Calculated properties

SevenNet-l3i5 (machine-learned potential) run on IrCo2 (Immm, no. 71) (remark: without LO-TO splitting) finished: highest Γ-point phonon frequency = 271 1/cm